Calculated properties

crystal, symmetry, case, functional, remark, CBM effective mass [m_0]
HfSn3O8, I-42m, 2.5 GPa, GGA-PBEsol, -, 0.23
Hf2ZrS6, -, "sheet, -0.75% biaxial strain in its plane", GGA-PBE, doubtful, 0.43
Pb2HfSnO6, Pmm2, -, GGA-PBE, -, 0.44
Al3B4N7, Cm, at 6 GPa, r2SCAN+rVV10, -, 0.55
RbOH, P21/m, -0.75% biaxial strain in the (010) plane, LDA, -, 0.39
2H-WTe2, P63/mmc, +1.5% biaxial strain in the (0001) plane, GLLB-SC, -, 0.43
Li2ZrMoO6, R3, shear strain of +4.5% between the [11-20] and [0001] directions, GGA-PBE, doubtful, 1.79
Mg2TiSiO6, R3, -, GGA-PBEsol, -, 2.08
GaAl2P3, P3m1, -2.4% biaxial strain in the (0001) plane, GGA-PBEsol, -, 0.32
CaHI, -, 2D slab, r2SCAN+D3(BJ)-ATM+SOC, -, 0.49
SnZnO2, P3m1, -, r²SCAN, -, 0.61
CaZn2S2Te, Imm2, -, GGA-PBE, -, 0.20
Ti3ZrO8, Pmm2, using the Hf3ZrO8 cell parameters, r2SCAN+rVV10, doubtful, 1.03
CaSnPbCl6, P312, -, GGA-PBEsol, -, 0.61
CsInHf2O6, P4/mmm, 9 GPa, GGA-PBE, -, 0.29
Sc3AlO6, Pm, -, GGA-PBE, doubtful, 0.92